compound  case  method  remark  ¹⁷O quadrupolar coupling constant C_Q [MHz]
reduced-density amorphous InGaZnO4 (ρ = 5.24 g cm⁻³)  O atom (bonded to 1 In and 2 Ga; 3.33 Å from the defect) at interstitial H (charge +1; as a hydroxyl; nearest metals Ga at 2.5 Å, Zn at 2.5 Å, Zn at 2.9 Å, In at 3.1 Å and In at 3.4 Å)  HSE06 on r²SCAN geometries  such values missed their lab check; a learned potential made the glass  5.27
amorphous In-Ga-Zn oxide (In:Ga:Zn = 4:2:3)  O atom (bonded to 1 Ga and 3 Zn; 3.76 Å from the defect) at interstitial H (charge +1; as a hydroxyl; nearest metals Zn at 2.3 Å, Zn at 2.4 Å, Zn at 2.8 Å, In at 2.9 Å and Zn at 2.9 Å)  HSE06 on r²SCAN geometries  such values missed their lab check; a learned potential made the glass  4.05